Simulation summary

[PBEsol] Ni2 Pd1 Pt1 (space group #166), ISPIN = 1: lattice constant a = 2.656 Å, lattice constant c = 50.39 Å, density = 13.56 g/cm³, mean distance to the nearest neighbour = 2.511 Å